DFT results

An O atom (bonded to 4 In; 3.60 Å from the defect) at an O vacancy (charge +2; the missing O was bonded to 1 In and 2 Ga; nearest metals Ga at 2.1 Å, Ga at 2.2 Å, In at 2.3 Å, Ga at 3.2 Å and In at 3.5 Å) in amorphous oxide of In and Ga in the atomic ratio 2:1 was studied in r2SCAN meta-GGA (remark: such values missed their lab check; a learned potential made the glass), where its NQCC C_Q for ¹⁷O equals 1.27 MHz and its EFG tensor asymmetry equals 0.85.
Within LAK on r2SCAN geometries, an O atom (bonded to 1 Ga and 2 Zn; 3.52 Å from the defect) at an O vacancy with one H 2.2 Å away (charge -1; as H on metal; the missing O was bonded to 2 Ga and 1 Zn; the metals nearest to the vacant site are Ga at 1.2 Å, Zn at 1.9 Å, Ga at 2.4 Å, Ga at 2.7 Å and Zn at 3.1 Å) in amorphous Ga-Zn oxide (Ga:Zn = 2:1) (remark: such values missed their lab check; a learned potential made the glass; metals trap two of the electrons; the sign means little, as η is near 1) is found to have a NQCC C_Q for ¹⁷O of -3.46 MHz.
An O atom (bonded to 1 In, 1 Ga and 1 Zn; 3.01 Å from the defect) at interstitial H (charge -1; as H on metal; nearest metals Ga at 1.5 Å, Ga at 2.6 Å, Ga at 2.8 Å, Ga at 3.4 Å and Zn at 3.4 Å) in amorphous multicomponent oxide with In, Ga and Zn cations in a mole ratio of 1:2:1 was studied in HSE06 on r2SCAN geometries (remark: such values missed their lab check; a learned potential made the glass; usually not the lowest form at this charge; includes a lasting rearrangement of the glass; the sign means little, as η is near 1), where its NQCC C_Q for ¹⁷O equals 3.62 MHz.
An O atom (bonded to 3 Ga; 3.67 Å from the defect) at an O vacancy (charge +2; the missing O was bonded to 3 Ga; nearest metals Ga at 2.0 Å, Ga at 2.0 Å, Ga at 2.3 Å, Ga at 2.8 Å and Ga at 3.0 Å) in amorphous oxide of In and Ga in the atomic ratio 1:5 was studied in HSE06 on r2SCAN geometries (remark: such values missed their lab check; a learned potential made the glass), where its NQCC C_Q for ¹⁷O equals 5.12 MHz.
An O atom (bonded to 2 In, 1 Ga and 1 Zn; 3.03 Å from the defect) at an O vacancy (charge +2; the missing O was bonded to 2 Ga and 1 Zn; nearest metals Zn at 2.1 Å, Ga at 2.4 Å, Zn at 2.9 Å, Ga at 2.9 Å and In at 3.1 Å) in InGaZnO4 in the amorphous phase was studied in r2SCAN meta-GGA (remark: such values missed their lab check; a learned potential made the glass), where its NQCC C_Q for ¹⁷O equals -2.76 MHz and its EFG tensor asymmetry equals 0.78.
An O atom (bonded to 3 In and 1 Zn at 2.11 to 2.26 Å) in amorphous oxide of In and Zn in the atomic ratio 2:1 (defect-free, melt-quenched sample 7) was studied in r2SCAN meta-GGA (remark: such values missed their lab check; a learned potential made the glass), where its NQCC C_Q for ¹⁷O equals 2.63 MHz and its EFG tensor asymmetry equals 0.48.
An O atom (bonded to 2 Ga and 1 Zn; to 1 Ga and 2 Zn without the defect; 3.74 Å from the defect) at interstitial H (charge -1; as a hydroxyl; nearest metals Zn at 2.4 Å, Ga at 2.5 Å, Ga at 2.6 Å, Zn at 2.7 Å and Ga at 3.0 Å) in amorphous Ga-Zn oxide (Ga:Zn = 1:1) was studied in LAK on r2SCAN geometries (remark: such values missed their lab check; a learned potential made the glass; metals trap two of the electrons; includes a lasting rearrangement of the glass), where its NQCC C_Q for ¹⁷O equals 2.99 MHz.
An O atom (bonded to 2 Ga and 1 Zn; 2.43 Å from the defect) at an O vacancy (charge +2; the missing O was bonded to 3 In and 1 Ga; nearest metals In at 2.2 Å, In at 2.3 Å, In at 2.5 Å, Ga at 2.6 Å and Ga at 3.1 Å) in amorphous multicomponent oxide with In, Ga and Zn cations in a mole ratio of 2:1:3 was studied in LAK on r2SCAN geometries (remark: such values missed their lab check; a learned potential made the glass), where its NQCC C_Q for ¹⁷O equals 4.25 MHz.
Within r2SCAN meta-GGA, an O atom (bonded to 1 Ga and 3 Zn; 2.98 Å from the defect) at an O vacancy holding one H (charge +1; as H on metal; the missing O was bonded to 4 Zn; nearest metals Zn at 1.7 Å, Zn at 1.9 Å, Zn at 2.1 Å, Zn at 2.4 Å and Zn at 3.4 Å) in amorphous oxide of Ga and Zn in the atomic ratio 1:2 (remark: such values missed their lab check; a learned potential made the glass) is found to have a NQCC C_Q for ¹⁷O of -2.45 MHz and an EFG tensor asymmetry of 0.65.
Within LAK on r2SCAN geometries, an O atom (bonded to 3 Ga; 2.74 Å from the defect) at an O vacancy holding one H (charge -1; as H on metal; the missing O was bonded to 3 Ga; nearest metals Ga at 1.6 Å, Ga at 2.1 Å, Ga at 2.9 Å, In at 3.1 Å and In at 3.4 Å) in amorphous oxide of In and Ga in the atomic ratio 1:2 (remark: such values missed their lab check; a learned potential made the glass; metals trap two of the electrons, and in HSE06 such forms are almost never as stable as charge +1; includes a lasting rearrangement of the glass) is found to have a NQCC C_Q for ¹⁷O of 6.34 MHz.
Within HSE06 on r2SCAN geometries, an O atom (bonded to 1 In and 2 Ga; 3.70 Å from the defect) at two interstitial H from a split H2 (charge 0; as one H on metal and a hydroxyl; the metals nearest to either H are In at 1.8 Å, Ga at 2.3 Å, In at 2.7 Å, In at 2.7 Å and In at 2.8 Å) in amorphous oxide of In and Ga in the atomic ratio 1:1 (remark: such values missed their lab check; a learned potential made the glass; the sign means little, as η is near 1) is found to have a NQCC C_Q for ¹⁷O of 4.64 MHz.
An O atom (bonded to 2 In and 1 Ga; 2.75 Å from the defect) at an O vacancy holding two H (charge 0; as two H on metals; the missing O was bonded to 3 In and 1 Ga; nearest metals In at 2.1 Å, Ga at 2.2 Å, In at 2.4 Å, In at 2.4 Å and Ga at 3.7 Å) in amorphous multicomponent oxide with In, Ga and Zn cations in a mole ratio of 3:2:1 was studied in r2SCAN meta-GGA (remark: such values missed their lab check; a learned potential made the glass), where its NQCC C_Q for ¹⁷O equals 5.12 MHz and its EFG tensor asymmetry equals 0.77.
Within r2SCAN meta-GGA, an O atom (bonded to 3 In and 1 Zn at 2.12 to 2.15 Å) in amorphous multicomponent oxide with In, Ga and Zn cations in a mole ratio of 4:1:1 (defect-free, melt-quenched sample 5) (remark: such values missed their lab check; a learned potential made the glass) is found to have a NQCC C_Q for ¹⁷O of 2.41 MHz and an EFG tensor asymmetry of 0.51.
An O atom (bonded to 1 In and 2 Ga at 1.84 to 2.39 Å) in amorphous multicomponent oxide with In, Ga and Zn cations in a mole ratio of 1:4:1 (defect-free, melt-quenched sample 3) was studied in HSE06 on r2SCAN geometries (remark: such values missed their lab check; a learned potential made the glass), where its NQCC C_Q for ¹⁷O equals -5.45 MHz.
Within LAK on r2SCAN geometries, an O atom (bonded to 3 Ga; 3.37 Å from the defect) at an O vacancy (charge +2; the missing O was bonded to 3 Ga; nearest metals Ga at 1.8 Å, Ga at 2.0 Å, Ga at 2.4 Å, Ga at 3.2 Å and Ga at 3.2 Å) in amorphous Ga-Zn oxide (Ga:Zn = 5:1) (remark: such values missed their lab check; a learned potential made the glass) is found to have a NQCC C_Q for ¹⁷O of 5.95 MHz.
An O atom (bonded to 3 In and 1 Zn; to 2 In and 1 Zn without the defect; 3.22 Å from the defect) at interstitial H (charge -1; as H on metal; nearest metals Zn at 1.7 Å, Zn at 1.8 Å, Zn at 2.8 Å, Zn at 3.1 Å and In at 3.5 Å) in amorphous oxide of In and Zn in the atomic ratio 1:1 was studied in LAK on r2SCAN geometries (remark: such values missed their lab check; a learned potential made the glass; usually not the lowest form at this charge), where its NQCC C_Q for ¹⁷O equals 2.74 MHz.
An O atom (bonded to 3 Ga; 2.67 Å from the defect) at an O vacancy holding one H (charge +1; as H on metal; the missing O was bonded to 3 Ga; nearest metals Ga at 1.7 Å, Ga at 1.9 Å, Ga at 2.3 Å, Ga at 3.0 Å and Ga at 3.7 Å) in amorphous Ga2O3 was studied in HSE06 on r2SCAN geometries (remark: such values missed their lab check; a learned potential made the glass), where its NQCC C_Q for ¹⁷O equals 6.98 MHz.
An O atom (bonded to 2 Ga and 1 Zn at 1.83 to 1.96 Å) in amorphous multicomponent oxide with In, Ga and Zn cations in a mole ratio of 2:3:1 (defect-free, melt-quenched sample 3) was studied in HSE06 on r2SCAN geometries (remark: such values missed their lab check; a learned potential made the glass), where its NQCC C_Q for ¹⁷O equals 5.14 MHz.
An O atom (neighbours In at 2.12 Å (which has 5 O), In at 2.23 Å (6 O), In at 2.40 Å (6 O), In at 2.43 Å (6 O); 1.73 Å from the defect) at an O vacancy with one H 4.1 Å away (charge +1; as H on metal; the missing O was bonded to 4 In; the metals nearest to the vacant site are In at 2.2 Å, In at 2.3 Å, In at 2.5 Å, In at 2.7 Å and Zn at 2.9 Å) in amorphous oxide of In and Zn in the atomic ratio 5:1 was studied in HSE06 on r2SCAN geometries (remark: such values missed their lab check; a learned potential made the glass; the sign means little, as η is near 1), where its NQCC C_Q for ¹⁷O equals 1.48 MHz and its EFG tensor asymmetry equals 0.96.